formula & theory & remark & F-Si separation at the saddle point for the dissociating bond [Å] & imaginary frequency of the transition state (magnitude, rigid slab) [cm^-1] & Q$_{ads}$^TS (Bader, net) [e] & zero-point energy correction to the forward activation energy [eV] \\
\hline
SiFI2* → SiI2* + F* on the Si-terminated (10-11) surface of hexagonal MoSi2 & rev-vdW-DF2 & - & 2.07 & 73 & -0.70 & -0.02 \\
the reaction SiH3F* → SiH3* + F* on Si-terminated CoSi2(111) & rev-vdW-DF2 & - & 1.80 & 228 & -0.29 & -0.04 \\
splitting of chemisorbed SiH$_{2}$F into adsorbed SiH$_{2}$ and a fluorine adatom on Si-terminated TaSi$_{2}$(10$\bar{1}$2) & rev-vdW-DF2 & the surface itself rearranges & 1.79 & 52 & -0.71 & -0.02 \\
SiHF$_{2}$* → SiHF* + F* on the Si-terminated C54-TiSi$_{2}$(111) surface & rev-vdW-DF2 & - & 2.21 & 106 & -0.83 & -0.03 \\
SiCl$_{3}$F(a) → SiCl$_{3}$(a) + F(a) on CoSi(100)-Co/Si & rev-vdW-DF2 & DFT didn't follow the whole path & 1.59 & 112 & -0.17 & -0.03 \\
the reaction SiClF* → SiCl* + F* on Ni/Si-terminated NiSi(010) (axes b < a < c) & rev-vdW-DF2 & - & 1.72 & 57 & -0.16 & -0.02 \\
reaction SiH$_{2}$F$_{2}$* → SiH$_{2}$F* + F* on Ru/Si-terminated CsCl-type RuSi(110) & rev-vdW-DF2 & it probably has a faster way to split & 2.49 & 92 & -0.42 & -0.06 \\
decomposition SiH$_{3}$F* → SiH$_{3}$* + F* over Si-terminated PtSi(011), indexed with b < a < c & rev-vdW-DF2 & - & 1.88 & 307 & -0.25 & -0.03 \\
SiF$_{3}$* → SiF$_{2}$* + F* on W(110) & rev-vdW-DF2 & - & 2.50 & 127 & -0.90 & -0.03 \\